First-principles data

When Cd on Ga's site next to Sn on Ga's site in wurtzite GaN (P63mc) (charge +1, spin 1/2, about Cs symmetry, nucleus: Ga with 4 N at 1.92 to 1.98 Å, 5.2 Å from the atom with the most spin, mean of 2 alike) is calculated with HSE06 (remark: the isotropic part lacks core polarization), the principal value of A(⁶⁹Ga) closest to zero is -9.11 MHz, the intermediate-magnitude principal value of the ⁶⁹Ga hyperfine tensor is -16.5 MHz and the ⁶⁹Ga A-tensor eigenvalue of largest magnitude is -16.6 MHz.